First-principles data

crystal & case & method & remark & result \\
\hline
low-density non-crystalline InGaZnO4 (mass density 4.75 g/cm³) & In atom (bonded to 5 O; 2.49 Å from the defect) at an O vacancy (charge +2; the missing O was bonded to 3 In; nearest metals In at 2.3 Å, In at 2.5 Å, In at 2.7 Å, Ga at 3.2 Å and Ga at 3.6 Å) & LAK on r²SCAN geometries & such values missed their lab check, which had only other elements; a learned potential made the glass & ¹¹⁵In nuclear quadrupole coupling constant (C_Q) -222 MHz \\
amorphous In-Ga-Zn oxide (In:Ga:Zn = 2:2:1) & In atom (bonded to 6 O; 3.11 Å from the defect) at interstitial H (charge -1; as H on metal; nearest metals Ga at 1.5 Å, Ga at 2.5 Å, In at 2.6 Å, In at 3.0 Å and In at 3.1 Å) & LAK on r²SCAN geometries & such values missed their lab check, which had only other elements; a learned potential made the glass; usually not the lowest form at this charge; includes a lasting rearrangement of the glass & ¹¹⁵In nuclear quadrupole coupling constant (C_Q) -208 MHz \\
amorphous oxide with a metal composition of In:Ga:Zn = 2:1:1 & In atom (with a share of the trapped electrons; neighbours O at 2.08, 2.17, 2.18 and 2.22 Å; nearest metal Zn at 2.65 Å; 1.86 Å from the defect) at an O vacancy (charge 0; the missing O was bonded to 3 In and 1 Zn; nearest metals Zn at 1.8 Å, In at 1.9 Å, In at 2.1 Å, In at 2.2 Å and In at 3.6 Å) & DFT-r2SCAN & such values missed their lab check, which had only other elements; a learned potential made the glass; includes a lasting rearrangement of the glass & ¹¹⁵In nuclear quadrupole coupling constant (C_Q) -198 MHz; electric-field-gradient (EFG) asymmetry η 0.72 \\
amorphous oxide with a metal composition of In:Ga:Zn = 4:2:3 & In atom (bonded to 6 O; 2.90 Å from the defect) at interstitial H (charge -1; as a hydroxyl; nearest metals Ga at 2.4 Å, Zn at 2.6 Å, Zn at 2.8 Å, In at 2.9 Å and Ga at 3.0 Å) & DFT-r2SCAN & such values missed their lab check, which had only other elements; a learned potential made the glass; metals trap two of the electrons, and in HSE06 such forms are almost never as stable as charge +1 & ¹¹⁵In nuclear quadrupole coupling constant (C_Q) -161 MHz; electric-field-gradient (EFG) asymmetry η 0.78 \\
amorphous oxide with a metal composition of In:Ga:Zn = 3:1:2 & In atom (bonded to 6 O; 2.90 Å from the defect) at interstitial H (charge +1; as a hydroxyl; nearest metals Zn at 2.2 Å, Ga at 2.5 Å, In at 2.6 Å, In at 2.9 Å and In at 2.9 Å) & DFT-r2SCAN & such values missed their lab check, which had only other elements; a learned potential made the glass & ¹¹⁵In nuclear quadrupole coupling constant (C_Q) -279 MHz; electric-field-gradient (EFG) asymmetry η 0.76 \\
amorphous In-Ga-Zn oxide (In:Ga:Zn = 5:1:3) & In atom (bonded to 5 O; 2.87 Å from the defect) at an O vacancy (charge +2; the missing O was bonded to 3 In and 1 Zn; nearest metals Zn at 2.1 Å, In at 2.5 Å, In at 2.8 Å, In at 2.9 Å and Zn at 3.2 Å) & DFT-r2SCAN & such values missed their lab check, which had only other elements; a learned potential made the glass; includes a lasting rearrangement of the glass & ¹¹⁵In nuclear quadrupole coupling constant (C_Q) -113 MHz; electric-field-gradient (EFG) asymmetry η 0.42 \\
amorphous In-Zn mixed oxide with a molar In-to-Zn ratio of 1:1 & In atom (bonded to 5 O; 2.86 Å from the defect) at interstitial H (charge +1; as a hydroxyl; nearest metals Zn at 2.4 Å, In at 2.5 Å, Zn at 2.6 Å, In at 2.6 Å and In at 2.7 Å) & DFT-r2SCAN & such values missed their lab check, which had only other elements; a learned potential made the glass & ¹¹⁵In nuclear quadrupole coupling constant (C_Q) 102 MHz; electric-field-gradient (EFG) asymmetry η 0.68 \\
amorphous oxide with a metal composition of In:Ga:Zn = 4:1:1 & In atom (bonded to 5 O; 2.04 Å from the defect) at an O vacancy (charge +2; the missing O was bonded to 2 In and 2 Zn; nearest metals In at 2.0 Å, Zn at 2.4 Å, In at 2.7 Å, Zn at 2.8 Å and In at 3.4 Å) & HSE06 on r²SCAN geometries & such values missed their lab check, which had only other elements; a learned potential made the glass; includes a lasting rearrangement of the glass; the sign means little, as η is near 1 & ¹¹⁵In nuclear quadrupole coupling constant (C_Q) 310 MHz \\
amorphous oxide with a metal composition of In:Ga:Zn = 2:1:2 & In atom (bonded to 6 O at 2.11 to 2.28 Å), defect-free, quenched sample 4 & DFT-r2SCAN & such values missed their lab check, which had only other elements; a learned potential made the glass & ¹¹⁵In nuclear quadrupole coupling constant (C_Q) 147 MHz; electric-field-gradient (EFG) asymmetry η 0.74 \\
amorphous In2O3 & In atom (bonded to 5 O; 2.69 Å from the defect) at interstitial H (charge +1; as a hydroxyl; nearest metals In at 2.6 Å, In at 2.7 Å, In at 2.8 Å, In at 2.9 Å and In at 3.1 Å) & LAK on r²SCAN geometries & such values missed their lab check, which had only other elements; a learned potential made the glass; the sign means little, as η is near 1 & ¹¹⁵In nuclear quadrupole coupling constant (C_Q) 177 MHz \\
amorphous In-Zn mixed oxide with a molar In-to-Zn ratio of 1:3 & In atom (bonded to 4 O and 1 H; to 5 O without the defect; 1.94 Å from the defect) at an O vacancy holding one H (charge -1; as H on metal; the missing O was bonded to 1 In and 3 Zn; nearest metals Zn at 1.9 Å, Zn at 2.0 Å, Zn at 2.1 Å, In at 2.1 Å and Zn at 3.0 Å) & DFT-r2SCAN & such values missed their lab check, which had only other elements; a learned potential made the glass; it may ionize in a larger cell; metals trap two of the electrons, and in HSE06 such forms are almost never as stable as charge +1 & ¹¹⁵In nuclear quadrupole coupling constant (C_Q) -132 MHz; electric-field-gradient (EFG) asymmetry η 0.14 \\
amorphous In-Zn mixed oxide with a molar In-to-Zn ratio of 2:1 & In atom (bonded to 6 O; 3.79 Å from the defect) at interstitial H (charge +1; as a hydroxyl; nearest metals Zn at 2.3 Å, In at 2.6 Å, In at 2.6 Å, Zn at 2.6 Å and In at 2.9 Å) & LAK on r²SCAN geometries & such values missed their lab check, which had only other elements; a learned potential made the glass; the sign means little, as η is near 1 & ¹¹⁵In nuclear quadrupole coupling constant (C_Q) 125 MHz \\